DFT results

LDA run on As2Se3 in P21/c, 2D slab, 1-layer slab (remark: doubtful: it includes the strain energy of another functional's geometry) finished: formation energy per atom = 0.03 eV per atom